DFT (r2SCAN) run on TlGaSb2 in P-4m2 (remark: without LO-TO splitting) finished: highest zone-center phonon = 208 cm⁻¹
rSCAN run on C2 Ta1 W1 in Pmm2 finished: density of states within about 0.2 eV of the Fermi level = 0.598 states/eV per atom, mean Fermi velocity = 3.749 10⁵ m/s
PET-OMat-S (machine-learned potential) run on Al3 Cu1 Fe1 Ni3 in P4mm finished: formation energy = -0.43 eV per atom
DFT (r2SCAN) run on Hf4 N3 in I4/mmm finished: lattice constant a = 4.515 Å, lattice constant c = 9.088 Å, density = 13.55 g/cm³, mean distance to the nearest neighbour = 2.225 Å, shortest distance from Hf to its first shell of neighbours = 2.181 Å, longest distance from Hf to its first shell of neighbours = 2.272 Å